crystal  system  theory  remark  energy of the transition state less that on the clean surface, both relative to the gas [eV]
reaction Ir(C2H4)2(Cp)* → Ir(C2H4)(Cp)* + C2H4* on Ir(111) precovered with 3.7 NH per nm²  slab cell with a surface area of 1.61 nm²  optB88-vdW//rev-vdW-DF2  the same calculation in rev-vdW-DF2 missed its lab check on clean surfaces' barriers; the layer has a lower arrangement that the search missed; the search may have missed a lower arrangement of the layer; a lower path, on which other bonds change too, may exist; DFT didn't follow the whole path; it binds differently on the clean surface; the clean surface's value is doubtful  0.71
reaction Ni(CH2CHCH2)(Cp)* → Ni(CH2CHCH2)* + (Cp)* on Ni-terminated δ-Ni2Si(100) (axes b < a < c) precovered with 7.6 H per nm²  slab cell with a surface area of 1.05 nm²  r2SCAN+rVV10//rev-vdW-DF2  the same calculation in rev-vdW-DF2 missed its lab check on clean surfaces' barriers; the layer rearranges into a higher form than its reference, and a lower one may exist; it binds differently on the clean surface  1.17
cleavage of SiHCl<sub>3</sub>* into SiHCl<sub>2</sub>* and Cl* on NiSi(111) with Ni/Si termination and 1.9 preadsorbed EtCp per nm²  slab cell with a surface area of 1.54 nm²  r2SCAN+rVV10//rev-vdW-DF2  the same calculation in rev-vdW-DF2 missed its lab check on clean surfaces' barriers; the layer rearranges into a higher form than its reference, and a lower one may exist; the clean surface was searched harder than the layer; the clean surface's cell may differ in width  0.28
SiH<sub>3</sub>CH<sub>3</sub>* → SiH<sub>2</sub>CH<sub>3</sub>* + H* on Co/Si-terminated CoSi(100) with 0.6 iPr-dad per nm²  1.56 nm² cell, iPr-dad: 1,4-diisopropyl-1,4-diazabutadiene  rev-vdW-DF2  this method missed its lab check on clean surfaces' barriers; the clean surface's value is doubtful; the clean surface's cell may differ in width  -0.01
reaction Ir(CO)* → Ir* + CO* on Si-terminated IrSi(011) (axes b < a < c) precovered with 15.3 Si per nm²  slab cell with a surface area of 1.57 nm²  RPBE//rev-vdW-DF2  the barrier may be far too high, as the path may not begin at the reactant's lowest pose; the surface itself rearranges; the layer is metastable; only an estimate, as no saddle converged; the top lies below the separated reactants or products  -2.23
dissociation of adsorbed SiCl<sub>3</sub>OH into adsorbed SiCl<sub>2</sub>OH and Cl on the O-covered, Si-terminated Mo<sub>3</sub>Si(110) surface (11.8 O nm⁻²)  slab cell with a surface area of 1.35 nm²  rev-vdW-DF2  this method missed its lab check on clean surfaces' barriers; the layer has a lower arrangement that the search missed; the surface itself rearranges; the clean surface's value is doubtful  0.67
Al(C<sub>2</sub>H<sub>5</sub>)<sub>3</sub>_ad → Al(C<sub>2</sub>H<sub>5</sub>)<sub>2</sub>_ad + C<sub>2</sub>H<sub>5</sub>_ad on Cl-precovered RuAl(100) (Al-term., 5.6 Cl_ad/nm²)  slab cell with a surface area of 1.07 nm²  rev-vdW-DF2  this method missed its lab check on clean surfaces' barriers; the search may have missed a lower arrangement of the layer; it binds differently on the clean surface  -0.56
I transfer from adsorbed CH<sub>3</sub>CH<sub>2</sub>I to the surface, leaving adsorbed C<sub>2</sub>H<sub>5</sub>, on Ru(0001) already bearing 1.9 MeCp ligands per square nanometer  slab cell with a surface area of 1.59 nm²  r2SCAN+rVV10//rev-vdW-DF2  the same calculation in rev-vdW-DF2 missed its lab check on clean surfaces' barriers; the clean surface's cell may differ in width; further bonds break past the saddle  0.27
the reaction HF* → F* + H* on Al-terminated Al3Ta(110) precovered with 17.2 F per nm²  1.4 nm² cell  optB88-vdW//rev-vdW-DF2  the same calculation in rev-vdW-DF2 missed its lab check on clean surfaces' barriers; the layer has a lower arrangement that the search missed; the surface itself rearranges; counts from the reactant's rearranged layer; the top may be too high, as its layer is in a higher form than the reactant's; may include a further rebuilding of the surface; the layer is metastable; it binds differently on the clean surface  0.76
reaction Mo(CH2CHCH2)Cp(CO)2* + O* → Mo(cyclo[CCHCHCHCH])(CH2CHCH2)(CO)2* + OH* on Mo(110) precovered with 9.1 O per nm²  slab cell with a surface area of 1.75 nm²  optB88-vdW//rev-vdW-DF2  the same calculation in rev-vdW-DF2 missed its lab check on clean surfaces' barriers; the clean surface's cell may differ in width  2.59
Al(C<sub>2</sub>H<sub>5</sub>)<sub>3</sub>* → Al(C<sub>2</sub>H<sub>5</sub>)<sub>2</sub>* + C<sub>2</sub>H<sub>5</sub>* step on a mixed Al/Sc-terminated Al<sub>3</sub>Sc(111) slab carrying 5.2 co-adsorbed C<sub>2</sub>H<sub>5</sub> per nm² beforehand  slab cell with a surface area of 1.16 nm²  optB88-vdW//rev-vdW-DF2  the same calculation in rev-vdW-DF2 missed its lab check on clean surfaces' barriers; the layer rearranges into a higher form than its reference, and a lower one may exist; it binds differently on the clean surface  2.43
Si<sub>3</sub>H<sub>8</sub>_ad → SiH<sub>3</sub>SiH<sub>2</sub>_ad + SiH<sub>3</sub>_ad on I-precovered NbSi<sub>2</sub>(10-12) (Si-term., 5.2 I_ad/nm²)  slab cell with a surface area of 1.53 nm²  rev-vdW-DF2  this method missed its lab check on clean surfaces' barriers; DFT didn't follow the whole path; it binds differently on the clean surface; the clean surface's value is doubtful  1.87